Simulation summary

| crystal | space group | case | functional | largest persistent d-electron local moment in the paramagnet [Bohr magnetons] | largest instantaneous d-shell moment m_inst [Bohr magnetons] | quasiparticle mass enhancement 1/Z |
|---|---|---|---|---|---|---|
| Cu2CoS3 | Pmmn | +0.5% strain applied along the [001] axis | PBEsol+DMFT | 0.268 | 1.529 | 1.261 |